Calculated properties

Crystal & Symmetry & System & Theory & Result \\
\hline
Li2RuO3 & P21/m & no spin & r²SCAN & formation energy per atom -1.7 eV atom⁻¹ \\
Ti$_3$Mo$_2$Zn & P4/mmm & - & r²SCAN & D$_{calc}$ 7.05 g/cc; atomization energy per atom 4.60 eV atom⁻¹; Fermi-level density of states 1.056 per eV per atom \\
SrCd$_4$ & I4/mmm & - & r²SCAN & integrated solar absorptance A$_{sol}$ of an optically flat surface 26 %; −Re(ε)/Im(ε) at a wavelength of 350 nm 0.65; 350 nm reflectivity 57 %; daylight transmittance at a film thickness of 10 nm 47 %; absolute reflectance anisotropy between polarizations at 350 nm 2 points \\
Hg(OH)F & P2$_1$2$_1$2$_1$ & - & r²SCAN & formation energy per atom -1.1 eV atom⁻¹ \\
Ca$_2$TiTaN$_4$ & R-3m & - & r²SCAN & calculated bandgap energy 0.0 eV \\
NaZnNi2O4 & C2/m & - & r²SCAN & volume 9 Å³ per atom \\
Na$_2$SnSb$_2$ & I-42d & - & r²SCAN & calculated minimum direct band gap 0.99 eV \\
TlCuSe & P4/nmm & - & r2SCAN+rVV10 & D$_{calc}$ 8.61 g/cc; energy relative to competing phases 26 meV/atom; atomization energy per atom 3.35 eV atom⁻¹ \\
CsGaSbBr$_7$ & Cm & - & r2SCAN+rVV10 & D$_{calc}$ 4.19 g/cc; energy relative to competing phases 22 meV/atom; atomization energy per atom 2.79 eV atom⁻¹ \\
SrLaOs$_2$N$_4$ & P4/mmm & - & phonons alone in r2SCAN, at 300 K & electron λ$_{mfp}$ (300 K, r2SCAN) 15.5 nm \\
CuIn$_2$S$_3$Cl & R-3m & - & r²SCAN & volume 22 Å³ per atom \\
Pb2MgTeO6 & R-3 & - & HSE06 & calculated minimum direct band gap 4.35 eV; D$_{calc}$ 8.64 g/cc; energy relative to competing phases 21 meV/atom \\